r2SCAN+rVV10 gives monoclinic Pr4BBr5 (#12) a volume of 30 Å³/atom.

r2SCAN predicts that hexagonal CoRu7 (#187) has a rigidity modulus of 173 GPa and a Young's modulus of elasticity of 439 GPa.

r2SCAN gives monoclinic Er2Si2O7 (#12) (remark: 4f moments left out) a net spin moment of 0.0 μB per atom.

r2SCAN+rVV10 gives the (100) face of orthorhombic Nd3NS3 (#62) (remark: 4f levels left out) an electron affinity E_ea calculated with a semilocal XC functional of 3.54 eV and an ionisation energy I at the semilocal level of 4.93 eV.

r2SCAN+rVV10 predicts that hexagonal NbAlB4 (#191) has a theoretical density of 5.11 g/cc, an energy above the convex hull of competing phases of 18 meV atom⁻¹, a cohesion energy of 6.38 eV per atom and a Fermi-level density of states of 0.12 per eV per atom.

r2SCAN predicts that the (10-1) face of monoclinic NbMn2P12 (#15) (remark: on (10−1), next to P) has a r²SCAN barrier height ΔE‡ for dissociating adsorbed NH3 of 0.74 eV, a NH3 dissociated-state energy with the fragments next to each other (r2SCAN meta-GGA) of -0.77 eV and a r2SCAN saddle-point energy for NH3 dissociation of -0.292 eV.

r2SCAN+rVV10 predicts that Li3In (Fm-3m) has a bulk modulus K of 26 GPa.

HSE06 gives KCuHfS3 (Cmcm) a volume of 22 Å³/atom.

r2SCAN predicts that interstitial Al in wadsleyite (Mg2SiO4) (Imma) (remark: with one Si atom pushed out of its site, may include the filling of a band) has an insertion voltage for a single Al atom of -2.06 V.

r2SCAN+rVV10 predicts that the (100) face of orthorhombic HgIn2Se3 (#51) has an E_surf of 0.3 J/m2.

r2SCAN gives monoclinic Rb8Li8Mg7FeO16 (#8) (remark: the magnetic order is undecided) a max. atomic moment of 3.13 Bohr magnetons, a magnetization of 0.08 T and an energy by which FM order is favored over the best competing order of -1 meV per magnetic atom.

r2SCAN predicts that the (111) face of Heusler Zr2TiAl has a work function φ of 3.8 eV.